monoclinic BiAsO₄ (space group P2₁/c) by HSE06 => computed lowest direct bandgap 4.93 eV, computed E_gap with SO coupling 4.30 eV
4H-BaRuO3 (space group P63/mmc) by r2SCAN => computed band gap 0.00 eV
Hf2Al3C4 (space group P63/mmc) by r2SCAN => net magnetic moment μ 0.00 Bohr magnetons per atom
cubic TiWCo₆(331) (space group Fm-3m) by r2SCAN => specific surface energy 2.86 J m-2
ferberite (FeWO₄) by r2SCAN+U => density 7.46 g/cc, E_compound − E_competing phases -78 meV/atom; vs observed: density = 7.518 g/cm³ (ferberite, single crystal, X-ray density)
rhombohedral KZn₄P₃ (space group R-3m) by r2SCAN => compression modulus 57 GPa
rhombohedral Cs₂TcO₃F₃ (space group R3m) by r2SCAN => net magnetic moment μ 0.00 Bohr magnetons per atom
cubic Ta₄Pt₄In₃Ga (space group P-43m) by r2SCAN+rVV10 => compression modulus 185 GPa